Formula & Symmetry & System & Theory & Remark & Result \\
\hline
niobium atom replacing tungsten next to a missing sulfur atom in a free-standing 2H-WS$_{2}$ monolayer & - & - & r²SCAN+rVV10+SOC & a carrier spreads over the cell; such values missed their lab check & transition level above valence band (0/-1) 0.42 eV; transition level below conduction band (0/-1) 1.29 eV; transition level relative to the vacuum level (0/-1) -5.30 eV \\
aqueous cleavage of the Ge-F bond of [GeF5-F]²⁻ by water (helped by HF) & - & with 3 extra water molecules treated explicitly, 1 mol L⁻¹ etchant, via a dissociative pathway & ωB97M-V/C-PCM//B3LYP-D4 & this method missed its lab check; no saddle was found, so a constrained structure stands in for it; continuum solvation is poor at so high a charge & Gibbs energy of the second transition state relative to the separated reactants (Ge-O forms, 25 °C) 86.6 kJ/mol \\
clean InN (11-20) & - & reaction Ge (adatom) + In (top layer) → Ge (top layer) + In (adatom) (an adatom's exchange into the top layer), 1.40 nm² supercell & HSE06-D3(BJ)//r²SCAN+rVV10 & not checked against measurements & reaction energy -1.46 eV \\
an isolated pair of neutral V and Cd atoms & - & lowest electronic state found, classical scattering by the repulsive part of the potential, V striking Cd at rest, by laboratory energy & scalar-relativistic r²SCAN & not checked against measurements & nuclear stopping cross section (at 145 eV) 268 eV Å²; nuclear stopping cross section (at 436 eV) 484 eV Å²; nuclear stopping cross section (at 1453 eV) 873 eV Å²; nuclear stopping cross section (at 4359 eV) 1370 eV Å² \\
CN-covered Si-terminated MnP-type RhSi(011) (cell setting b < a < c) & - & supercell area of 1.58 nm² & rev-vdW-DF2 & the surface itself rearranges; at best metastable in rev-vdW-DF2; may be far too high, as forms that rebuild the surface were set aside & work function (12.6 per nm²) 9.06 eV; mean Bader charge per adsorbate (12.6 per nm²) -0.67 e \\
Al–La pair (neutral atoms, isolated) & - & lowest potential curve found, separated-atom asymptote set to zero & scalar-relativistic PBE0 & not checked against measurements & interaction energy (0.6 Å apart) 777.3 eV; interaction energy (0.7 Å apart) 468.3 eV; interaction energy (0.8 Å apart) 292.5 eV; interaction energy (0.9 Å apart) 193.3 eV; interaction energy (1 Å apart) 134.6 eV; interaction energy (1.1 Å apart) 96.05 eV \\
wurtzite GaN & P63mc & interstitial W, net spin 2 μB at charge +2 and 1 μB at charge +1, in a metastable form at charge +2 & r2SCAN meta-GGA & such values missed their lab check & relaxation energy (charge +2, from the geometry of charge +1) 1.12 eV; Huang Rhys factor (charge +2, from the geometry of charge +1) 48; effective phonon energy (charge +2, along the +2/+1 configuration coordinate) 21 meV; relaxation energy (charge +1, from the geometry of charge +2) 0.71 eV; Huang Rhys factor (charge +1, from the geometry of charge +2) 32; effective phonon energy (charge +1, along the +2/+1 configuration coordinate) 19 meV \\
InGaZnO$_{4}$ quenched into the amorphous state at 3 K ps⁻¹ & - & In atom (bonded to 6 O at 2.10 to 2.59 Å), quenched sample no. 1, free of defects & r²SCAN with semicore states & such values missed their lab check, which had only other elements; a learned potential made the glass & quadrupole coupling C_Q of ¹¹⁵In -275 MHz \\